Within PET-OMat-S (machine-learned potential), orthorhombic Ba5SrTi4O14 (Amm2) (pressurized to 1.5 GPa) is found to have a mean atomic volume of 14.3 Å^3/atom.

rhombohedral MgZn4S3Se2 (R3m) was studied in DFT (r2SCAN), where its electron effective mass m* equals 0.18 mₑ.

Within PET-OMat-S (machine-learned potential), cubic Na2LiVH6 (Fm-3m) is found to have a lowest ω_opt(Γ) (< 0 if imaginary) of -134.7 1/cm.

Within r²SCAN+rVV10, monoclinic Si2H2Cl4 (P2_1/c) is found to have a mean atomic volume of 22.6 Å^3/atom.

tetragonal ScPtAu2 (P4/mmm) (in the unit cell of ScPtPd2) was studied in SevenNet-0 (machine-learned potential), where its modulus of rigidity (Hill average) equals 38.73 GPa, its VRH Young's modulus equals 109.7 GPa, its elastic constant C11 equals 261.1 GPa, its elastic constant C12 equals 209.2 GPa, its elastic constant C13 equals 191.6 GPa and its elastic constant C33 equals 271.2 GPa.

Within N12, hexagonal YPo (P6_3/mmc) is found to have a lowest ω_opt(Γ) (< 0 if imaginary) of 80.85 1/cm.

monoclinic Ta3NbO10 (Cm) was studied in hybrid DFT (HSE06), where its calculated E_gap equals 3.31 eV.

Within DFT (PBEsol), trigonal GaAl5P5Sb (P3m1) is found to have a formation energy of -0.43 eV per atom.